DFT results

- InSn2I5 in I4/mcm: r²SCAN+rVV10 E_form -0.51 eV per atom
- LaFeSn3 in I4mm: r²SCAN E_form -0.33 eV per atom
- ScV2O6 in Cm: r²SCAN+U E_form -2.81 eV per atom
- Cu6MgOF11 in P1: r²SCAN+U E_form -1.93 eV per atom
- Ba4O3 in R-3m: r²SCAN+rVV10 E_form -2.38 eV per atom
- ZrNbIr6 in P4/mmm: r²SCAN E_form -0.75 eV per atom
- Na2Ag2NiCl6 in C2/m: r²SCAN+U+rVV10 E_form -1.23 eV per atom
- ordered BaIn1.5Ga2Al0.5 in P-4m2: r²SCAN E_form -0.46 eV per atom
- CsPbRhF6 in Imma: r²SCAN E_form -2.37 eV per atom
- NaLi3Ce2Se6 in C2/m: r²SCAN E_form -1.62 eV per atom
- La2Pd5Sn3 in Ibam: r²SCAN E_form -0.80 eV per atom
- Li2PuPd2P2 in R-3m: r²SCAN E_form -0.96 eV per atom